- gaseous phosphorus trifluoride (PF3), P atom (bonded to 3 F), single molecule in vacuum: r2SCAN on r2SCAN+rVV10 geometries ground-state q_Bader(P) 2.40 e, Bader charge of P with the core hole (hole charge included) 2.65 e
- NiSi in Pnma, one P atom captured by the Si monovacancy, phosphorus with 6 Ni and 2 Si in its coordination shell: DFT (r2SCAN) P Bader charge -0.30 e, V_Bader(P) 13.9 Å^3
- Ir(111), with a quarter layer of O in fcc hollows (2×2), P atom (in Cl2P; bonded to 2 Cl, and to O and Ir of the surface) of reacted PCl3 (split into Cl2P (on Ir and O) and Cl (on Ir)), coverage 0.98 per nm²: r2SCAN on r2SCAN+rVV10 geometries (remark: other products may be lower) ground-state q_Bader(P) 2.06 e, Bader charge of P with the core hole (hole charge included) 1.34 e, extra electrons in the adsorbate's Bader volumes with the core hole relative to the ground state (overestimate of charge transfer) 1.20
- GaN, Gaᵢ-P_N, charge +3, atom: P with 5 Ga at 2.24 to 2.42 Å, part of the defect: DFT (r2SCAN) P Bader charge q (ground state) -1.06 e
- Rh in Fm3̄m, Pᵢ center, most favorable position, P 6-fold coordinated by Rh: DFT (r2SCAN) P Bader charge 0.55 e, V_Bader(P) 8.8 Å^3
- ZnO in P6₃mc, P_O at the (0001) I2 stacking fault, in the q = -1 charge state: DFT (r2SCAN) QTAIM charge of P in the site adjacent to the fault plane -0.96 e, nearest-neighbour distance of P at the site closest to the fault plane 2.206 angstrom, Bader charge on P in the bulk-like region far from the fault -0.99 e, distance between P and its closest neighboring atom, far from the fault 2.206 angstrom
- InP, Hᵢ center, charge -1, atom: P with 4 In at 2.53 to 2.56 Å, 3.0 Å from the defect: DFT (r2SCAN) P Bader charge q (ground state) -0.81 e, shift in the QTAIM atomic charge of P from its value in the defect-free crystal 0.01 e
- Au in Fm3̄m, P substituting for Au at the unstable stacking fault for 1/6[112̄] slip on (111): DFT (r2SCAN) QTAIM charge of P in the site adjacent to the fault plane 0.08 e, nearest-neighbour distance of P at the site closest to the fault plane 2.51 angstrom, Bader charge on P in the bulk-like region far from the fault 0.07 e, distance between P and its closest neighboring atom, far from the fault 2.483 angstrom, relaxation volume at a bulk-like site far from the fault plane 1.7 Å^3
- Ge in P63/mmc, P on Ge's site at the I3 (T2) stacking fault on (0001), charge +1: r2SCAN (VASP) QTAIM charge of P in the site adjacent to the fault plane -0.6 e, minimum P–Ge separation for the site nearest the fault plane 2.423 angstrom, off-center displacement of P at the site closest to the fault plane 0.01 angstrom, Bader charge on P in the bulk-like region far from the fault -0.6 e, smallest phosphorus–germanium separation well away from the fault 2.422 angstrom, off-center displacement of P far from the fault 0.00 angstrom
- bare (111)-oriented copper surface, P atom (in Cl2OP; bonded to O and 2 Cl, and to Cu of the surface) of reacted POCl3 (split into Cl2OP (on Cu) and Cl (on Cu)), adsorbed at an areal density of 1.14/nm²: r2SCAN on r2SCAN+rVV10 geometries (remark: other products may be lower) ground-state q_Bader(P) 1.86 e, Bader charge of P with the core hole (hole charge included) 1.30 e, extra electrons in the adsorbate's Bader volumes with the core hole relative to the ground state (overestimate of charge transfer) 0.86
- quartz (SiO₂) in P3₂21, S_O-P_Si, charge -1, atom: P with 3 O at 1.65 to 1.68 Å, part of the defect: DFT (r2SCAN) P Bader charge q (ground state) 2.21 e
- 4H-SiC in P63mc, P on Si's site next to interstitial N, 4H polytype, charge 0, on the Si site with 4 C at 1.89 to 1.90 Å, atom: P with 1 N at 1.57 Å and 3 C at 1.79 to 1.81 Å, part of the defect: DFT (r2SCAN) P Bader charge q (ground state) 2.66 e